DFT results

1. Nb2As (#139): MS-B86bl cell volume per atom 17.0 Å³ per atom
2. Sr2GeO4 (#14): RS-DDH calculated minimum direct energy gap 6.801 eV
3. LaFCl2 (#15): SevenNet-0 (machine-learned potential) enthalpy of formation -3.06 eV atom⁻¹
4. CuLi (Pm-3m): DFT-HSE06 (remark: without LO-TO splitting) top zone-centre optical mode 362 cm^-1
5. Ta3B4 (Immm): DFT-HSE06 near-Fermi-level density of states (DOS, window half-width ≈ 0.2 eV) 0.229 states/eV per atom
6. TiPtSi (F-43m), +1% biaxial strain in the (001) plane: HLE17 calculated minimum direct energy gap 1.380 eV
7. Hf2Zr4B3C (C2): DFT-r2SCAN enthalpy of formation -0.55 eV atom⁻¹
8. V3ZrS5Te3 (#156): rVV10 calculated bandgap energy 0.00 eV
9. Ca4IrRhAg2N2 (I4/mmm): DFT-PBEsol calculated bandgap energy 0.00 eV
10. ordered Sr0.5Ca0.5Al (#38): DFT-PBEsol bulk modulus K 31 GPa
11. LaAg3Au (Imm2): DFT-HSE06 calculated bandgap energy 0.00 eV
12. FrLiCuPo2 (#119): DFT-PBEsol enthalpy of formation -0.45 eV atom⁻¹
13. ordered Mg0.5Hg0.5S (#8): DFT-PBEsol average electron effective mass 0.15 m_e
14. ordered SnSe1.75S0.25 (#160): MACE-MPA-0 (machine-learned potential) bulk modulus K 34 GPa
15. LiSc2TaO6 (R3), +2.25% biaxial strain in the (0001) plane: DFT-HSE06 cell volume per atom 11.9 Å³ per atom
16. ordered In0.5Al0.5N (#166), at 6 GPa: DFT-r2SCAN unit cell dimension a 3.050 Å, c 15.16 Å, ρ 6.927 g/cm³, mean nearest-neighbour (NN) spacing 2.122 Å, shortest Al–X distance (X in the first shell) 2.073 Å, first-shell Al bond distance (max.) 2.073 Å
17. tetradymite-type Bi2Te2Se (R-3m): PET-MAD-S 1.6+D3(BJ) (machine-learned potential) cell volume per atom 32.6 Å³ per atom
18. Na2H2I3Br (Fmm2): MS1 average electron effective mass 0.32 m_e
19. ordered Hg0.5Zn0.5Te (#122), at 4.5 GPa: DFT-PBEsol calculated minimum direct energy gap 0.417 eV
20. Cu2MgCl4 (#111): r²SCAN+D3(BJ) static dielectric constant κ 5.7
21. SrRhCoP2 (#119): DFT-PBEsol bulk modulus K 95 GPa
22. ZnSc2GeN4 (#6): DFT-r2SCAN static dielectric constant κ 13.1
23. LaCeIr2Ga6 (#38), +2% biaxial strain in the (001) plane: r²SCAN+SOC near-Fermi-level density of states (DOS, window half-width ≈ 0.2 eV) 0.977 states/eV per atom, strain energy per atom 4.598 meV/atom, average in-plane normal stress (+ tensile, − compressive) 1.851 GPa
24. Ag4Si (Cmmm), on the lattice of Pd4Si: DFT-r2SCAN mean nearest-neighbour (NN) spacing 2.442 Å, ⟨dNN⟩ (Ag site, 2-fold coordination) 2.446 Å
25. Mg2CdZnSe3S (Amm2): r²SCAN+D3(BJ)-ATM average electron effective mass 0.18 m_e
26. In7P2As3Sb2 (R3m), -2.25% uniaxial strain along [1-100], other dimensions held: DFT-HSE06 strain energy per atom 4.923 meV/atom, uniaxial tensile stress (negative in compression) -2.373 GPa
27. TiRuNiAl (#216): DFT-PBEsol near-Fermi-level density of states (DOS, window half-width ≈ 0.2 eV) 0.736 states/eV per atom, average vF 3.295 10⁵ m/s
28. RbCdYF6 (#149): r²SCAN+D3(BJ)-ATM+SOC cell volume per atom 19.6 Å³ per atom
29. ordered Si0.5Ge0.5 (#156): DFT-r2SCAN min. optical phonon freq. at Γ (imag. as negative) 61.88 cm^-1
30. Ti2W3C2N3 (#156): DFT-r2SCAN near-Fermi-level density of states (DOS, window half-width ≈ 0.2 eV) 0.266 states/eV per atom, spin polarisation in the vicinity of the Fermi level -70.18 %, largest single-site spin moment (m_max) 0.448 μ_B
31. La2Y2BiSb (#74): r²SCAN+SOC near-Fermi-level density of states (DOS, window half-width ≈ 0.4 eV) 0.897 states/eV per atom, ΔE_mix vs. P4/nmm LaYBi and P4/nmm LaYSb 1.855 meV/atom
32. SrAg2SiSTe3 (Cm): r²SCAN+rVV10 (remark: doubtful: it relaxed to a cell whose proportions differ from the given one's by over 8%) reciprocal of the direction-averaged inverse hole effective mass 0.450 m_e